First-principles data

| Compound | Case | Theory | Remark | Bulk-referenced IP on the positive side of the polarization [eV] | IP (bulk VBM, P⁻ surface) [eV] |
|---|---|---|---|---|---|
| wurtzite GaN (0001) slab model (space group P63mc, 3 cation layers, no substrate) | 3 H⁺ on the negative surface balanced by as many OH⁻ on the positive surface, adsorbed in a 35 Å² (2×2) cell | one-shot HSE06 on r2SCAN+rVV10 orbitals and geometries | this method missed its lab check; sensitive to the arrangement of H; the k-mesh can miss a band edge | 7.37 | 4.95 |